Si$_{25}$Zr$_{7.2}$La$_{5.7}$O$_{40.4}$N$_{21.7}$ glass; r2SCAN+rVV10 (remark: a learned potential made the glass; this method failed its lab check; its conductivities tend to be low); k$_{AF}$ (T = 600 K): 0.974 W/mK
germanium-antimony-tellurium glass (34 at.% Ge, 12 at.% Sb and 54 at.% Te); r2SCAN+rVV10 (remark: a learned potential made the glass; this method failed its lab check; its conductivities tend to be low); k$_{AF}$ (T = 600 K): 0.163 W/mK
amorphous Sb48Te52; r2SCAN+rVV10 (remark: a learned potential made the glass; this method failed its lab check; its conductivities tend to be low); k$_{AF}$ (T = 600 K): 0.164 W/mK
Zn-Sn-Si-O glass (cation ratio Zn:Sn:Si = 53:30:17); r2SCAN+rVV10 (remark: a learned potential made the glass; this method failed its lab check; its conductivities tend to be low); k$_{AF}$ (T = 100 K): 0.426 W/mK; k$_{AF}$ (T = 150 K): 0.553 W/mK; k$_{AF}$ (T = 200 K): 0.636 W/mK; k$_{AF}$ (T = 250 K): 0.693 W/mK; k$_{AF}$ (T = 400 K): 0.780 W/mK; k$_{AF}$ (T = 500 K): 0.807 W/mK
Hf-Ti-Al-Zr-O glass (cation ratio Hf:Ti:Al:Zr = 42:31:15:12); r2SCAN+rVV10 (remark: a learned potential made the glass; this method failed its lab check; its conductivities tend to be low); k$_{AF}$ (T = 600 K): 1.12 W/mK
Si$_{28.9}$Ca$_{14.9}$O$_{23}$N$_{33.1}$ glass; r2SCAN+rVV10 (remark: a learned potential made the glass; this method failed its lab check; its conductivities tend to be low); k$_{AF}$ (T = 100 K): 0.446 W/mK; k$_{AF}$ (T = 150 K): 0.645 W/mK; k$_{AF}$ (T = 200 K): 0.786 W/mK; k$_{AF}$ (T = 250 K): 0.886 W/mK; k$_{AF}$ (T = 400 K): 1.06 W/mK; k$_{AF}$ (T = 500 K): 1.12 W/mK
amorphous Si71Zr23P6 oxide; r2SCAN+rVV10 (remark: a learned potential made the glass; the cells have voids; this method failed its lab check; its conductivities tend to be low); k$_{AF}$ (T = 600 K): 0.866 W/mK
Nb-Si-Te-O glass (cation ratio Nb:Si:Te = 35:7:58); r2SCAN+rVV10 (remark: a learned potential made the glass; this method failed its lab check; its conductivities tend to be low); k$_{AF}$ (T = 100 K): 0.319 W/mK; k$_{AF}$ (T = 150 K): 0.420 W/mK; k$_{AF}$ (T = 200 K): 0.490 W/mK; k$_{AF}$ (T = 250 K): 0.541 W/mK; k$_{AF}$ (T = 400 K): 0.627 W/mK; k$_{AF}$ (T = 500 K): 0.655 W/mK
germanium-selenium glass (31 at.% Ge and 69 at.% Se); r2SCAN+rVV10 (remark: a learned potential made the glass; this method failed its lab check; its conductivities tend to be low); k$_{AF}$ (T = 100 K): 0.132 W/mK; k$_{AF}$ (T = 150 K): 0.143 W/mK; k$_{AF}$ (T = 200 K): 0.148 W/mK; k$_{AF}$ (T = 250 K): 0.151 W/mK; k$_{AF}$ (T = 400 K): 0.154 W/mK; k$_{AF}$ (T = 500 K): 0.155 W/mK
amorphous Al71Ti29 oxide; r2SCAN+rVV10 (remark: a learned potential made the glass; this method failed its lab check; its conductivities tend to be low); k$_{AF}$ (T = 600 K): 1.73 W/mK
Hf$_{32.8}$Lu$_{4.7}$Al$_2$O$_{30.3}$N$_{30.3}$ glass; r2SCAN+rVV10 (remark: a learned potential made the glass; this method failed its lab check; its conductivities tend to be low); k$_{AF}$ (T = 600 K): 0.922 W/mK
amorphous Si84Sr16 oxynitride with 73% N; r2SCAN+rVV10 (remark: a learned potential made the glass; this method failed its lab check; its conductivities tend to be low); k$_{AF}$ (T = 100 K): 0.385 W/mK; k$_{AF}$ (T = 150 K): 0.595 W/mK; k$_{AF}$ (T = 200 K): 0.754 W/mK; k$_{AF}$ (T = 250 K): 0.873 W/mK; k$_{AF}$ (T = 400 K): 1.08 W/mK; k$_{AF}$ (T = 500 K): 1.15 W/mK